Computed values

| formula | symmetry | theory | average volume per atom [Å³ per atom] |
|---|---|---|---|
| rhombohedral MnVS₂ | No. 160 | r2SCAN+rVV10 | 17.9 |